Simulation summary

crystal & symmetry & system & method & remark & N(E) within ~0.2 eV of E_F [states/eV per atom] & DOS spin polarization near E_F [%] \\
\hline
VNiSi & F-43m & (110) surface, 3.8 Å film & DFT-PBEsol & doubtful & 0.418 & 48.62 \\